DFT results

The reaction O-[C4H12NSi]* + RuCp2 → O-Ru(C5H5)* + [C4H12NSi]C5H5 (RuCp2 = bis(cyclopentadienyl)ruthenium) at a full inhibitor layer of bis(dimethylamino)dimethylsilane (bound by SiMe2(NMe2)2 + H* → SiC4H12N* + C2H7N; 0.7 per nm²) on methylated amorphous SiO2 (a model of SiOCH), with 2.8 Si-CH3 and 1.4 OH per nm² (1.45 nm² cell, gas at 10 Pa) was studied in transition-state theory on HSE06-D3(BJ)//r2SCAN+rVV10 (remark: not checked against measurements; a higher saddle may lie on the way; one patch of a glass that a learned potential made; the slab may have a lower form; with estimated vibrations), where its log k (base 10, k in s⁻¹) for the surface reaction from the adsorbed state at 250 °C equals -24.9.